Computed values

We ran PBE0-D3(BJ) on the gas-phase reaction NiI2 → NiI + I and found that its Ni-I bond length to the leaving ligand in the reactant is 2.380 Å, its cumulative Wiberg-Mayer bond order of the leaving ligand to the remaining fragment is 0.82, its reciprocal of the compliance constant of the bond that breaks is 181 N/m, its QTAIM charge of the leaving ligand in the reactant is -0.38 e and its vertical electronic dissociation energy (unrelaxed fragments) is 276 kJ mol⁻¹.